Tl3MoCl5 [Aem2] by r2SCAN+U+rVV10 -> density 5.64 g/cm³
Zr2FeCoSb2 [P-4m2] by DFT-PBE -> density 7.80 g/cm³, energy above competing phases -84 meV/atom, cohesive energy 5.21 eV/atom, states at Fermi level 0.57 per eV per atom
Mn3O4 (trimanganese tetroxide) [Cmcm] by DFT-r2SCAN -> density 5.51 g/cm³, cohesive energy 5.00 eV/atom, states at Fermi level 0.17 per eV per atom; vs observed: Mn3O4 (I41/amd): cohesive energy = 3226.6 kJ/mol (298.15 K, atomisation enthalpy at 298 K); Mn3O4 (hausmannite, I41/amd): density = 4.84 g/cm³ (given as specific gravity)
LaPtAl [Pbcm] by DFT-r2SCAN -> density 9.01 g/cm³, cohesive energy 5.47 eV/atom, states at Fermi level 0.614 per eV per atom
phenacite-type lithium orthomolybdate by DFT-r2SCAN -> density 3.07 g/cm³, energy above competing phases -61 meV/atom, cohesive energy 5.20 eV/atom; vs observed: density = 3.03 g/cm³ (single crystal)
MnTi4N5 [R-3m] by DFT-r2SCAN -> density 5.44 g/cm³, cohesive energy 6.24 eV/atom, states at Fermi level 0.35 per eV per atom
LiFePdF6 [R3] by r2SCAN+U -> density 4.23 g/cm³, energy above competing phases 15 meV/atom
Sr4N2Te [R-3m] by r2SCAN+rVV10 -> density 4.29 g/cm³, energy above competing phases 189 meV/atom, cohesive energy 3.79 eV/atom, states at Fermi level 0.27 per eV per atom
NaFeO3 [Pm-3m] by DFT-r2SCAN -> density 4.15 g/cm³, energy above competing phases 159 meV/atom, cohesive energy 4.19 eV/atom, states at Fermi level 0.27 per eV per atom
RbCrCl3 [C2/c] by DFT-r2SCAN -> density 3.01 g/cm³, energy above competing phases 6 meV/atom, cohesive energy 3.41 eV/atom
IrSbTe [P213] by DFT-r2SCAN -> density 10.94 g/cm³, energy above competing phases -89 meV/atom, cohesive energy 4.46 eV/atom; vs observed: density = 11.2 g/cm³ (pyrite type, 298 K, ordered, X-ray density)
CdSeO3 (cadmium selenite) [Pnma] by DFT-r2SCAN -> density 5.84 g/cm³, energy above competing phases -57 meV/atom, cohesive energy 3.54 eV/atom